Calculated properties

Task: estimate the r2SCAN result for U3Fe2C5 (I4/mmm).
Answer: plasma frequency 2.48 eV, rms Fermi velocity 1.77 ×10⁵ m/s, resistivity times mean free path 17.2 ×10⁻¹⁶ Ω m², lowest plasma frequency 1.23 eV, highest plasma frequency 2.91 eV and resistivity times mean free path along best axis 13.2 ×10⁻¹⁶ Ω m²

Q: What does r2SCAN give for hexagonal TaCoAl (P-62m)?
A: The interband ε2 (0.5 eV) is 20, the interband ε2 (0.75 eV) is 20, the interband ε2 (1 eV) is 22, the interband ε2 (1.25 eV) is 29, the interband ε2 (1.5 eV) is 32 and the interband ε2 (2 eV) is 29.

Q: What does r2SCAN+rVV10 shifted to the HSE06 gap give for triclinic C₁₅H₇FO₂ (P-1)?
A: The refractive index at 589 nm (at 21° from a) is 1.56, the refractive index at 589 nm (at 16° from c) is 2.26 and the refractive index at 589 nm (at 33° from b) is 2.46.

Q: What does r2SCAN give for Mg2MoRh3 (P4/mmm)?
A: The reflectance (450 nm) is 56 %, the reflectance (550 nm) is 60 %, the reflectance (633 nm) is 65 % and the reflectance (650 nm) is 65 %.